Computed values

C14 YOs2 [P63/mmc] was studied in r2SCAN with spin–orbit coupling + Boltzmann transport (remark: the same calculation in r2SCAN missed its lab check; the phonons aren't converged; the lattice has imaginary phonons at 295 K in one or more functionals; the mean free path is too short for Boltzmann transport to be reliable), where its phonon-limited resistivity at 373 K (along a) equals 195 μΩ cm, its phonon-limited resistivity at 373 K (along c) equals 109 μΩ cm and its phonon-limited resistivity at 373 K (averaged over directions) equals 154 μΩ cm.